Compound, Space group, Case, Method, Calculated band gap Eg [eV]
trigonal Co₂Fe₇, P3̄m1, biaxially strained by +1% in the (0001) plane, optPBE-vdW, 0.0